compound	symmetry	case	theory	strain along the (0001) plane normal [%]
rhombohedral Ta2MoVC4 (tantalum molybdenum vanadium carbide)	R-3m, No. 166	biaxial ε∥ = +1%, (0001) plane	PBEsol	-0.726
h-BN	P63/mmc, No. 194	biaxial ε∥ = -0.5%, (0001) plane	r²SCAN+rVV10	-0.108
rhombohedral MnBi2Se2Te2	R3m, No. 160	biaxial ε∥ = -1%, (0001) plane	rev-vdW-DF2	1.066
alpha-quartz SiO2	-	biaxial ε∥ = +2%, (0001) plane	PBE	-0.445
trigonal ordered Ge0.75Si0.25	P3m1, No. 156	biaxial ε∥ = -1.5%, (0001) plane	PBEsol	0.557
Zn3InAlO6	R3m	+1% biaxial strain in the (0001) plane	r2SCAN	-0.837
trigonal InGa2N3 (indium gallium nitride)	P3m1, No. 156	biaxial ε∥ = +3%, (0001) plane	PBEsol	-1.673
trigonal ordered Sn0.5Ge0.5Se2	P-3m1, No. 164	biaxial ε∥ = -1%, (0001) plane	r²SCAN+D3(BJ)	0.810